4H-SiC, Ir interstitial, net spin moment: 0 μB for charge +1, 1 μB for charge 0
functional: DD-r2SCAN
remark: such values missed their lab check
structural relaxation energy of the q = +1 state from the atomic positions of the q = 0 state: 0.77 eV
SHR in charge state +1, from the geometry of charge state 0: 27
ħω_eff, charge state q = +1, along the +1/0 configuration coordinate: 26 meV
structural relaxation energy of the q = 0 state from the atomic positions of the q = +1 state: 0.56 eV
SHR in charge state 0, from the geometry of charge state +1: 19
ħω_eff, charge state q = 0, along the +1/0 configuration coordinate: 26 meV

hydrogenated amorphous silicon carbonitride (SiCN:H) with 39% H (modelled as Si36N22C28H54), reaction Si-N + HF → Si-F + H-N of one molecule with one Si-N bond, mean over 3 typical bonds
functional: PBE0-D3(BJ) on r2SCAN+rVV10 geometries
remark: barely checked against measurements; the glass is a bond-switching model; probably about 0.2 eV too low, to judge by coupled cluster on molecules; at some sites the attacked bond doesn't fully break; at some sites a higher saddle may lie on the way
energy of the transition state with respect to the separated reactants (free molecule and glass): 0.89 eV
reaction barrier measured from the molecule's most stable state beside the bond: 1.33 eV

low-density amorphous structure of InGaZnO4 at 5.53 grams per cubic centimetre, O atom (bonded to 2 In and 1 Ga at 1.86 to 2.16 Å), pristine, quenched model 1
functional: r2SCAN
remark: such values missed their lab check; a learned potential made the glass
electric quadrupole coupling constant C_Q of the O-17 nucleus: 5.27 MHz
asymmetry parameter η of the electric field gradient tensor: 0.70

Ca-Zr co-doped wurtzite GaN with 8.33% Ca and 8.33% Zr on the cation sites, (0001) thin film under -2% biaxial strain, one quasirandom Ga40Ca4Zr4N48 supercell
functional: LDA
remark: not checked against measurements
basal-plane static dielectric constant at fixed strain: 10.46
static dielectric constant parallel to c at constant strain, ε∥^S: 12.46

baddeleyite-type HfO2, W substituting for Hf, charge 0, spin 1, about C1 symmetry, nucleus: Hf with 7 O at 2.04 to 2.25 Å, 3.4 Å from the atom with the most spin
functional: PBEsol on HSE06 geometries
Voronoi atomic spin population ρ: 0.009 electrons

amorphous In-Ga oxide (In:Ga = 1:1), Ga atom (with a share of the trapped electrons; neighbours O at 1.90, 1.90, 2.02 and 2.18 Å; nearest metal In at 2.65 Å; 1.71 Å from the defect) at an O vacancy holding one H (charge -1; as H on metal; the missing O was bonded to 1 In and 2 Ga; nearest metals In at 1.5 Å, Ga at 1.7 Å, Ga at 2.7 Å, Ga at 3.5 Å and In at 3.7 Å)
functional: r2SCAN ΔSCF
remark: not checked against measurements; a learned potential made the glass; metals trap two of the electrons, and in HSE06 such forms are almost never as stable as charge +1; without the cell's charged background, about 0.2 eV higher per unit of positive charge
Ga 2p core-level binding energy shift relative to the Ga average in the defect-free film: -0.33 eV

GaN, In substituting for Ga, charge state 0, defect concentration 1×10²⁰ cm⁻³, orientational average
functional: HSE06 (partly with r2SCAN force constants) + T-matrix and Boltzmann transport
remark: the same calculation in r2SCAN missed its lab check
kL (T = 300 K, boundary scattering length 20 nm): 18.4 W/(m·K)
kL (T = 300 K, boundary scattering length 100 nm): 43.1 W/(m·K)
kL (T = 300 K, boundary scattering length 1000 nm): 85.7 W/(m·K)

clean NiAl(110) slab, O atom (bonded to N, and to Al of the surface) of intact adsorbed Co(CO)3(NO), surface coverage 1.08 nm⁻²
functional: r2SCAN ΔSCF on r2SCAN+rVV10 geometries
remark: not checked against measurements
chemical shift of the oxygen 1s binding energy relative to oxygen bonded to nitrogen in Co(CO)3(NO) vapour, corrected by adding the work function of the adsorbate-free surface: -5.10 eV
initial-state contribution to the oxygen 1s chemical shift from oxygen bonded to nitrogen in Co(CO)3(NO) vapour, corrected by adding the adsorbate-free substrate's work function: -2.75 eV
final-state term of ΔBE(O 1s) vs. O bonded to N in gas-phase Co(CO)3(NO), after adding the work function Φ of the adsorbate-free surface: -2.35 eV

SiF(a) + H(a) → HF(a) + Si(a) on Rh(111)
functional: harmonic transition-state theory on optB88-vdW//rev-vdW-DF2
remark: the same calculation in rev-vdW-DF2 missed its lab check on barriers
common logarithm of the rate constant of the forward reaction in s⁻¹ per site, at 200 °C and unit coverages: -10.8
common logarithm of the rate constant of the forward reaction in s⁻¹ per site, at 300 °C and unit coverages: -6.5
common logarithm of the rate constant of the forward reaction in s⁻¹ per site, at 400 °C and unit coverages: -3.5
log10(k_rev/s⁻¹) at 300 °C, per site at unit coverages: 9.0

SiMe3(NMe2) adsorbed on amorphous Si3N4 with 4.3 NH2 and 4.3 NH per nm², molecular adsorption, coverage 0.86 nm⁻²
functional: r2SCAN+rVV10
remark: one small patch, and a learned potential made the glass; the surface is metastable, as it has a lower form
distortion energy of the surface on adsorption: 0.07 eV
deformation energy of the adsorbate: 0.02 eV
adsorbate-surface interaction energy E_int at the adsorbed geometry: -0.80 eV
nonlocal dispersion component of E_ads: -0.42 eV

F_O defect in a-In-Zn-O (In/Zn = 5/1), in place of an O atom that had two Zn neighbors at 1.87 and 1.91 Å and one In neighbor at 2.03 Å
functional: HISS
remark: a learned potential made the glass; not checked against measurements; one site in one model
reaction energy ΔE for V_O (charge 0) + ½F2 → filled site (charge +1) with EF at the conduction band minimum (negative if favourable): -4.90 eV
reaction energy ΔE for V_O (charge +2) + ½F2 → filled site (charge +1) with EF at the conduction band minimum (negative if favourable): -5.13 eV

AlN, Mo substituting for Al, q = +3, defect density 1×10²⁰ cm⁻³, without phonon-carrier scattering
functional: PBEsol (partly with r2SCAN force constants) + T-matrix and Boltzmann transport
remark: the same calculation in r2SCAN missed its lab check on dopants that give free carriers; from a small supercell, whose images affect the defect strongly
average defect scattering rate of 2 THz phonons from mass contrast alone: 1.2 ns⁻¹
average defect scattering rate of 3 THz phonons from mass contrast alone: 9.4 ns⁻¹
average defect scattering rate of 4 THz phonons from mass contrast alone: 69 ns⁻¹
average defect scattering rate of 6 THz phonons from mass contrast alone: 140 ns⁻¹
average defect scattering rate of 8 THz phonons from mass contrast alone: 64 ns⁻¹
average defect scattering rate of 12 THz phonons from mass contrast alone: 60 ns⁻¹